Calculated properties

hcp Tc in P63/mmc / PBE / density 11.26 g/cm³ / energy above competing phases 0 meV/atom / cohesive energy 6.91 eV/atom / states at Fermi level 0.96 per eV per atom; vs expt.: density = 11.5 g/cm³ (at STP), cohesive energy = 7.03 eV per atom (sublimation enthalpy)
rubidium calcium zinc hydride Rb2CaZnH6 in Fm-3m / r2SCAN / density 3.18 g/cm³ / energy above competing phases 157 meV/atom / cohesive energy 2.18 eV/atom
Rb2Zn3O4 in C2/c / r2SCAN+rVV10 / density 5.25 g/cm³ / energy above competing phases -27 meV/atom / cohesive energy 3.61 eV/atom
BaGaSn intermetallic in P63/mmc / r2SCAN+rVV10 / density 5.75 g/cm³ / energy above competing phases -3 meV/atom / cohesive energy 3.60 eV/atom / states at Fermi level 0.44 per eV per atom